Calculated properties

Cr at the Σ5 symmetric tilt grain boundary on the (310) plane with [001] tilt axis in fcc Cu, Γ = 1/0.81 atoms/nm² by r2SCAN meta-GGA (remark: only its sign was checked against measurements) -> Rice-Wang change in the work of separation per solute atom (negative if embrittling) (solute at its most stable site on either fracture surface) 0.45 eV, change in the work of separation per area (solute at its most stable site on either fracture surface) 0.09 J/m²
zinc-blende SiGe (F-43m), Sb_Si–v_Si complex, chemically ordered alloy, total spin moment of 0 μ_B in the +1 charge state and 1 μ_B in the 0 charge state by HISS (remark: the same atoms are lower as another defect; the spin is unsure) -> mass-weighted displacement ΔQ between the charge states (+1/0) 2.61 amu^½ Å, largest displacement of an atom between the charge states (+1/0) 0.13 Å
one F atom replacing one O atom in amorphous In-Ga-Zn oxide (In:Ga:Zn atomic ratio 1:3:2), O site, originally CN = 3 with r(O–Ga) = 1.82, 1.83 Å and r(O–Zn) = 1.99 Å by r2SCAN meta-GGA (remark: a learned potential made the glass; not checked against measurements; one site in one model) -> Fermi level, counted upwards from the conduction band minimum, at which the ion takes two electrons and parts into a neutral O vacancy and a distant ion (charge +1) 0.16 eV
one additional N atom incorporated in an amorphous Al60Ti40 matrix, neglecting quantum-mechanical tunneling, mean for the set of cells by RPBE + harmonic transition-state theory on rescaled r2SCAN geometries and vibrations (remark: not checked against measurements; for H in metallic glasses such barriers are mostly above the measured ones; a learned potential made the glass; may be off by several orders of magnitude) -> log10 of the diffusivity in m²/s (25 °C) -37.2, log10 of the diffusivity in m²/s (100 °C) -31.1, log10 of the diffusivity in m²/s (400 °C) -20.2
wurtzite gallium nitride (P6_3mc), Sc_Ga–F_i complex, spin magnetic moments of 1 and 0 μB in charge states 0 and -1, respectively by HISS (remark: one charge is never the lowest (negative U); from an extrapolated curve; such values missed their lab check) -> relaxation energy (charge 0, from the geometry of charge -1) 1.24 eV
first intermediate in the aqueous cleavage of the Si-N bond of Si(NH2)2-NH in the ring Si(NH2)2NH(SiH2NH)3 (a cluster model of silicon nitride) by HF with H3O⁺, 3 further explicit waters, etchant at 1 mol/L, its parts already together, associative path; at this point: adduct by ωB97M-V/SMD//B3LYP-D4 -> Si-N Wiberg bond order (bond to the leaving group) 0.81, intrinsic atomic orbital charge on the central Si 1.73 e, intrinsic atomic orbital charge on the leaving N -1.17 e, Si-O Wiberg bond order (new bond) 0.44
Ni2Al3 (P-3m1), Fe migration by the vacancy mechanism, on Ni's site, paired with a vacancy of Ni by RPBE on r2SCAN geometries (remark: not checked against measurements) -> solute-vacancy binding energy (positive if they attract) 0.11 eV
monoclinic ZrO2(-111) hydroxylated to 4.5 bridged OH groups/nm², surface Zr atom (bonded to 6 O, and to N of the adsorbate; 1.3 Å below the adsorbate-free surface's top heavy atom) beside intact adsorbed SiH(NMe2)3, 0.75 nm⁻² coverage by r2SCAN ΔSCF on r2SCAN+rVV10 geometries (remark: its lab check passed, but had no case like this; a bond of the surface opens; less sure for a transition metal in a compound) -> core-level Zr 3d5/2 binding-energy shift (relative to the substrate's own line) 0.19 eV, initial-state part of the Zr 3d5/2 shift (relative to the substrate's own line) 0.22 eV, final-state (screening) part of the Zr 3d5/2 shift (relative to the substrate's own line) -0.03 eV
Nb4N3 (I4/mmm), dissolved Mn, rich limits set by the pure elements or spontaneous vacancies, ignoring other compounds by RPBE on r2SCAN geometries (remark: not checked against measurements; this route is in doubt) -> equilibrium activation energy of diffusion as an interstitial, from its most stable site (Nb-rich) 4.76 eV, equilibrium activation energy of diffusion as an interstitial, from its most stable site (N-rich) 6.13 eV
unpassivated germanium (100) in the p(2×2) tilted-dimer structure, Si atom (bonded to H and 3 N) of intact adsorbed SiH(NMe2)3, 0.78 nm⁻² coverage by r2SCAN+rVV10 -> bond length Si-H 1.47 Å, shortest bond length Si-N 1.70 Å, longest bond length Si-N 1.81 Å, height above the adsorbate-free surface's top heavy atom 2.0 Å
exchange reaction RhH2Cl(g) + AlH3(g) → RhH3(g) + AlH2Cl(g) by r2SCAN-D4//ωB97X-D3(BJ) (remark: not checked against measurements) -> reaction enthalpy at 298 K -128.8 kJ/mol
gaseous Nb(vinyl)F4, name: tetrafluoro(vinyl)niobium by G0W0@ωB97X-D3(BJ)//ωB97X-D3(BJ) (remark: not checked against measurements) -> binding energy of occupied level 1 (counted from the highest, with levels of like energy grouped) 11.3 eV, binding energy of occupied level 2 (counted from the highest, with levels of like energy grouped) 11.6 eV, binding energy of occupied level 3 (counted from the highest, with levels of like energy grouped) 14.4 eV, binding energy of occupied level 4 (counted from the highest, with levels of like energy grouped) 14.8 eV, binding energy of occupied level 5 (counted from the highest, with levels of like energy grouped) 15.0 eV, binding energy of occupied level 6 (counted from the highest, with levels of like energy grouped) 15.5 eV
surface-fluorinated monoclinic ZrO2(-111) (F coverage: 18.0 atoms/nm²), reaction Zr(C2H5)3* + F* + C2H6(g) → Zr(C2H5)4* + HF(g) at a top Zr atom (originally bonded to 6 F; already out on the surface, 6.4 Å from its lattice site), reconstructed surface, 1.33 nm² cell by RPBE//r2SCAN+rVV10 (remark: not checked against measurements; includes a rearrangement of the surface; the surface has many rebuilt forms, and lower ones may exist; the surface is metastable, as it has a lower form) -> reaction energy of the ligand's uptake 3.25 eV
amorphous indium gallium zinc oxide with an atomic ratio of In:Ga:Zn = 2:1:3, metal with a share of the trapped electrons at interstitial H (charge -1; with two electrons trapped on metals) by LAK ΔSCF on r2SCAN geometries (remark: not checked against measurements; a learned potential made the glass; without the cell's charged background, about 0.2 eV higher per unit of positive charge; some sites may ionize in a larger cell; some sites aren't minima in HSE06; most sites include a lasting rearrangement of the glass; most sites are probably less stable than at charge +1) -> core-level In 3d binding-energy shift (relative to its element's mean in the defect-free film, mean over 29 sites where that is In) -0.44 eV, core-level In 3d binding-energy shift (relative to its element's mean in the defect-free film, lowest of 29 sites where that is In) -1.07 eV, core-level In 3d binding-energy shift (relative to its element's mean in the defect-free film, highest of 29 sites where that is In) 0.16 eV, core-level In 3d binding-energy shift (relative to its element's mean in the defect-free film, mean over the 6 sites where it's bonded to 3 O) -0.34 eV, core-level In 3d binding-energy shift (relative to its element's mean in the defect-free film, mean over the 15 sites where it's bonded to 4 O) -0.33 eV, core-level In 3d binding-energy shift (relative to its element's mean in the defect-free film, mean over the 7 sites where it's bonded to 5 O) -0.73 eV
cleavage of SiH2(NH2)-SiH3 at its Si-Si bond by HF in water, as a cluster model for silicon-rich nitride, 3 added explicit waters, c(etchant) = 1 mol/L, associative path instead of the lowest path located by LC-ωPBE-D3(BJ)/SMD//B3LYP-D4 (remark: this method missed its lab check; rough, as a constrained structure stands in for a saddle) -> Gibbs energy barrier at 25 °C (largest rise from the reactants or any minimum reached first) 122.7 kJ/mol
Al0.75Sc0.25N with dual cation substitution by Zn (4.17%) and Zr (4.17%) in the layered-hexagonal (h-BN-type) phase, layers held planar, zero external stress, random alloy modelled by one Al32Sc12Zr2Zn2N48 SQS by HSE06 on r2SCAN+rVV10 geometries (remark: not checked against measurements) -> energy relative to the wurtzite phase 93.3 meV per formula unit
clean monoclinic HfO2(-111) slab, C atom (in C2H6N; bonded to 3 H and N; one of 2 alike) of the adsorbed product of the step Ta(NMe2)5 → Ta(NMe2)4* + NMe2*, 0.76 nm⁻² coverage by HSE06 ΔSCF on r2SCAN+rVV10 geometries (remark: its lab check passed, but had no case like this; the product may have lower forms) -> core-level C 1s binding energy (from the vacuum level of the adsorbate-free surface, calibrated to one measured line) 290.09 eV
amorphous indium gallium zinc oxide with an atomic ratio of In:Ga:Zn = 3:2:1, Ga atom (with a share of the trapped electrons; neighbours O at 1.88, 1.89 and 1.98 Å; nearest metal Ga at 2.60 Å; 1.68 Å from the defect) at an O vacancy (charge 0; the missing O was bonded to 1 In and 2 Ga; nearest metals Ga at 1.5 Å, Ga at 1.7 Å, In at 2.7 Å, Ga at 3.3 Å and Zn at 3.6 Å) by LAK on r2SCAN geometries (remark: such values missed their lab check; a learned potential made the glass) -> quadrupole coupling C_Q of ⁷¹Ga 23.4 MHz, field-gradient asymmetry η 0.15
amorphous In-Zn-O with In:Zn = 1:2, Zn atom (bonded to 4 O; to 5 O without the defect; 3.21 Å from the defect) at interstitial H (charge -1; as H on metal; nearest metals Zn at 1.6 Å, In at 1.9 Å, Zn at 2.1 Å, Zn at 2.6 Å and Zn at 3.2 Å) by LAK on r2SCAN geometries (remark: such values missed their lab check; a learned potential made the glass; usually not the lowest form at this charge) -> quadrupole coupling C_Q of ⁶⁷Zn 29.9 MHz
gaseous AlH(PH3), name: hydrido(phosphine)aluminium by binary-encounter-Bethe (BEB) theory on Hartree-Fock orbitals with an ωB97M-V threshold (remark: this method missed its lab check) -> peak total electron-impact ionization cross section 9.77 Å²
interstitial-type B defect near the boundary of non-crystalline SiO2 on non-crystalline InGaZnO4, 0.6 Å into the amorphous SiO2 from interface 2, bonded to 3 O at charge +3, bonded to 3 O at charge +1, Fermi level at the VBM of amorphous InGaZnO4, against α-rhombohedral B by HISS (remark: one site in one model; not converged with the cell's size; not checked against measurements) -> formation energy (charge +2) -5.89 eV, formation energy (charge +1) -3.55 eV
Sc(MeCp)3 adsorbed on Al/Sc-terminated Al3Sc(111) precovered with 6.9 CH3 per nm², A = 2.03 nm² by rev-vdW-DF2 -> net Bader charge on the adsorbate -0.01 e, work function change on adsorption -0.08 eV, highest harmonic wavenumber of the adsorbate 3157 cm-1
amorphous phase of InGaZnO4 (270 K/ps quench), Ga atom (neighbours O at 1.87, 1.87 and 1.91 Å; H at 1.51 Å; nearest metal In at 2.96 Å; 1.51 Å from the defect) at an O vacancy with one H 4.0 Å away (charge -1; as H on metal; the missing O was bonded to 2 In and 1 Ga; the metals nearest to the vacant site are Zn at 1.7 Å, In at 2.0 Å, In at 2.5 Å, Zn at 3.0 Å and Ga at 3.5 Å) by HSE06 ΔSCF on r2SCAN geometries (remark: not checked against measurements; a learned potential made the glass; it may ionize in a larger cell; metals trap two of the electrons, and in HSE06 such forms are almost never as stable as charge +1; without the cell's charged background, about 0.2 eV higher per unit of positive charge) -> core-level Ga 2p binding-energy shift (relative to its element's mean in the defect-free film) -0.24 eV
amorphous indium gallium zinc oxide with an atomic ratio of In:Ga:Zn = 2:3:1, Ga atom (neighbours O at 1.82, 1.82, 1.90 and 1.92 Å; nearest metal Ga at 2.65 Å; 3.52 Å from the defect) at an O vacancy (charge +2; the missing O was bonded to 2 Ga and 1 Zn; nearest metals Ga at 2.0 Å, Zn at 2.1 Å, Zn at 2.7 Å, Ga at 3.2 Å and Ga at 3.2 Å) by r2SCAN meta-GGA (remark: such values missed their lab check; a learned potential made the glass; includes a lasting rearrangement of the glass) -> quadrupole coupling C_Q of ⁷¹Ga 19.2 MHz, field-gradient asymmetry η 0.15